- triclinic Bi2S3 (bismuth(III) sulfide) (P-1): DFT-r2SCAN length of lattice vector a 4.053 Å, unit-cell edge length b 8.971 Å, c 11.30 Å
- CoPd2 (Immm), (001) surface, 8.1 Å film: DFT-r2SCAN magnetization M 0.98 μB per atom
- tetragonal AsSTh(101) surface (P4/nmm), film 7.2 angstroms in thickness: DFT-PBEsol electronic density of states near the Fermi level (within about 0.2 eV) 0.614 states/eV per atom
- trigonal Ag2CoCu3(11-20) surface (P-3m1), film 8.0 angstroms in thickness: DFT (LDA) magnetization M 0.00 μB per atom
- Zr2AgAl2 (P4/mbm), (100) surface, 16.6 Å film: vdW-DF3-opt2 electronic density of states near the Fermi level (within about 0.2 eV) 0.619 states/eV per atom
- monoclinic ordered MoS1.2Se0.8 (Cm): r2SCAN+D3(BJ)-ATM (remark: doubtful) m_e* 0.67 mₑ
- monoclinic C2TaZr (C2/m), neutral Zr vacancy, 32-atom simulation cell: DFT-r2SCAN electronic density of states near the Fermi level (within about 0.4 eV) 0.206 states/eV per atom
- orthorhombic MgPb2SSe2(010) surface (Imm2), film 5.9 angstroms in thickness: HISS (remark: doubtful: it includes the strain energy of another functional's geometry) surface energy σ 0.10 J m-2